Computed values

LDA predicts that RuPd3Ge4 [Pm, monoclinic] has a density of states within about 0.2 eV of the Fermi level of 0.362 states/eV per atom. HSE06 gives Cu2SnTe3 [Imm2, orthorhombic] (+1.5% (010) biaxial strain) (remark: doubtful) a calculated band gap of 0.25 eV. r2SCAN gives Fe7Sn [I4/mmm] (-3% uniaxial strain along [001], other dimensions held) a net moment of 2.18 μB per atom. MACE-MPA-0 (machine-learned potential) predicts that FeH3 (iron trihydride) [Pm-3m, cubic] has a bulk modulus of 222 GPa. SCAN predicts that ordered In0.5Al0.5S [Cm, monoclinic] (constrained to the InAlSe2 lattice) has a calculated band gap of 1.84 eV. PET-OMAD-S (machine-learned potential) gives Na3AsS4 (sodium thioarsenate) [I-42m, tetragonal] (remark: doubtful: it relaxed to a cell whose proportions differ from the given one's by over 8%) an elastic constant C44 of 10.53 GPa, a Poisson's ratio (Hill average) of 0.360, a longitudinal speed of sound in a polycrystal of 3.886 km/s, a transverse speed of sound in a polycrystal of 1.818 km/s and an elastic Debye temperature of 204.1 K. r2SCAN gives K2N2Cl [C2/m, monoclinic] (+2.25% strain along [100], no Poisson relaxation) a mean distance to the nearest neighbour of 2.202 Å, a shortest distance from K to its first shell of neighbours of 2.782 Å and a longest distance from K to its first shell of neighbours of 3.187 Å. HSE06 predicts that InGa3As2Bi2 [Pmm2, orthorhombic] (remark: doubtful: it includes the strain energy of another functional's geometry) has an energy of formation of -0.17 eV per atom. PBEsol predicts that Mo3Co3Pt [R3m, rhombohedral] (pressure: 8 GPa) has a volume of 12.9 Å³ per atom. HSE06+D3(BJ) gives W3Se4STe [Cm] a calculated smallest direct gap of 1.986 eV. rev-vdW-DF2 predicts that Sn9C7 [P3m1] has a volume of 18.1 Å³ per atom. PBEsol predicts that MgCd2Zn3S6 [P3m1, trigonal] (P3m1 atomic arrangement with 29% mixed pairs) has a volume of 21.6 Å³ per atom. LDA predicts that CrPTe3 [C2/m, monoclinic] (+2% (001) biaxial strain) has a net moment of 0.54 μB per atom. HSE03 predicts that Ba4SbTe2I [P2, monoclinic] (remark: doubtful: it includes the strain energy of another functional's geometry) has an energy relative to the I4/mmm order of -2.906 meV/atom. HSE06 gives Th3P4-type La3Te4 (-1% uniaxial deformation along [110]) a calculated band gap of 0.00 eV. LDA predicts that C4H4FN3O [P21/c, monoclinic] (pressure: 6 GPa) (remark: doubtful) has a mean electron mass of 2.99 electron masses.